C32H34N2O2S2 (P-1), at 4.5 GPa / rVV10 (remark: doubtful: the cell isn't fully relaxed) / hole mass (harmonic mean over directions) 5.680 m_e
CeLi2In (Fm-3m) / AM05 / net magnetic moment 0.23 μB/atom
Nb5Pb (Cmmm), under +2.4% shear between [001] and [100] / DFT (PBEsol) / density of states within about 0.2 eV of the Fermi level 0.847 states/eV per atom / energy relative to the unstrained cell 2.711 meV/atom / shear stress 1.978 GPa
BaMg5Ga2 (Immm) / r2SCAN meta-GGA (remark: doubtful: it includes the strain energy of another functional's geometry) / formation energy -0.26 eV/atom